First-principles data

Compound & Space group & System & Theory & Remark & Result \\
\hline
Y2B3C5 & Amm2, #38 & - & isotropic Eliashberg theory in r2SCAN & - & r2SCAN superconducting transition temperature from isotropic Eliashberg theory 11.3 K \\
beta-niobium monohydride & - & - & r2SCAN meta-GGA & - & formation energy from the elements -0.28 eV atom⁻¹ \\
ReGa3 & P4_2/mnm, #136 & - & r2SCAN meta-GGA & - & density ρ 8.92 g/cm3; ΔE vs. competing phases 40 meV atom⁻¹; cohesive energy 4.11 eV atom⁻¹; N(E_F) 0.53 per eV per atom \\
NaTlO2 & R-3m, #166 & temperature: 300 & Boltzmann equation in PET-MAD (on a structure that the potential relaxed and DFT didn't) & - & mean free path above which phonons carry half of the heat at 300 K (Boltzmann transport, machine-learned potential) 18.5 nm \\
ZrNbGa6 & P4/mmm, #123 & - & DFT (PBEsol) & - & calculated VBM–CBM gap 0.00 eV \\
PaO & Pm-3m & - & r2SCAN meta-GGA & the magnetic order is undecided & max. atomic moment 0.41 Bohr magnetons; magnetisation μ_0M 0.24 T; magnitude of the spin polarisation of the Fermi-level density of states 4 %; ferromagnetic stabilization energy relative to the lowest competing magnetic order 2.1 meV per magnetic atom \\
LuBi2O4Cl & P4/mmm & - & HSE06, of the electrons alone, at long wavelengths & - & optical birefringence 0.134; refractive index 2.190 \\
NaRhIrAs2 & I-4m2, #119 & - & r2SCAN meta-GGA & - & formation energy from the elements -0.53 eV atom⁻¹ \\